| formula | space group | system | method | remark | result |
|---|---|---|---|---|---|
| In3GaS3Se3 | R3 | -2% biaxial strain in the (0001) plane | r²SCAN | - | lowest zone-center optical phonon frequency (negative if imaginary) 51.12 1/cm |
| CrGaMn₂ | Fm3̄m | +2.4% biaxial strain in the (001) plane, other dimensions held | GGA-PBEsol | doubtful | lowest zone-center optical phonon frequency (negative if imaginary) 87.81 1/cm |
| Cd₂S₂Te₃Zn₃ | R3m | +2.4% biaxial strain in the (0001) plane | GGA-PBEsol | - | lowest zone-center optical phonon frequency (negative if imaginary) 25.22 1/cm |
| BiTeF | P63mc | -2% biaxial strain in the (0001) plane | GGA-PBEsol | - | lowest zone-center optical phonon frequency (negative if imaginary) 11.67 1/cm; mean electronic dielectric constant ε∞ 9.405; long-wavelength index of refraction (isotropic average) 3.067 |
| CaMg2P2 | P-3m1 | - | GGA-PBEsol | - | lowest zone-center optical phonon frequency (negative if imaginary) 162.8 1/cm; mean electronic dielectric constant ε∞ 8.221; long-wavelength index of refraction (isotropic average) 2.867; signed birefringence (nε − nω) 0.066 |
| AlCTaZr | P6₃mc | - | PET-MAD-S 1.6 (machine-learned potential) | - | lowest zone-center optical phonon frequency (negative if imaginary) 65.56 1/cm |
| Be₂Cd₃Se₅ | R3m | - | GGA-PBEsol | - | lowest zone-center optical phonon frequency (negative if imaginary) 23.52 1/cm |
| LaS₄Sc₃ | Pm3̄m | +1.5% biaxial strain in the (001) plane | HSE12 | - | lowest zone-center optical phonon frequency (negative if imaginary) 89.38 1/cm |